First-principles data

| compound | case | theory | remark | initial-state oxygen 1s core-electron binding energy minus its mean value in the film without defects [eV] | O 1s binding energy shift in the initial-state approximation, relative to the same atom without the defect [eV] |
|---|---|---|---|---|---|
| low-density a-InGaZnO4 (ρ = 5.24 g/cm³) | O atom (bonded to 1 In and 3 Zn; to 1 In and 2 Zn without the defect; 3.68 Å from the defect) at interstitial H (charge +1; as a hydroxyl; nearest metals Zn at 2.6 Å, Zn at 2.6 Å, In at 2.8 Å, In at 2.9 Å and Ga at 3.2 Å) | r2SCAN | not checked against measurements; a learned potential made the glass; without the cell's charged background, about 0.2 eV higher per unit of positive charge; with the core hole its sign may differ | 0.20 | 1.28 |